Ti3Cu4 intermetallic (I4/mmm, tetragonal) by r2SCAN (remark: without LO-TO splitting) → highest-frequency Γ mode without LO–TO splitting 322 cm⁻¹